Calculated properties

[optB88-vdW] MoNO₅ (C2/c, no. 15), under 4 GPa pressure: density of states within about 0.4 eV of the Fermi level = 0.361 states/eV per atom, spin polarisation near the Fermi level = 14.46 %, largest spin moment on one atom = 0.475 μB
[OFR2] TiSn₂Pt₂Se₁₀ (C2/m, no. 12): density of states within about 0.4 eV of the Fermi level = 0.175 states/eV per atom